Calculated properties

Crystal, Symmetry, System, Theory, Result
monoclinic cesium rubidium aluminum sulfide CsRbAl₂S₄, C2, -2% uniaxial strain along [010], DFT (r2SCAN), static dielectric constant 7
trigonal tantalum niobium vanadium carbide TaNbV₂C₂, P3m1, -, MACE-MPA-0 (machine-learned potential), elastic constant C44 46.63 GPa; Poisson's ratio (Hill average) 0.356; longitudinal speed of sound in a polycrystal 6.207 km/s; transverse speed of sound in a polycrystal 2.933 km/s; elastic Debye temperature 422.4 K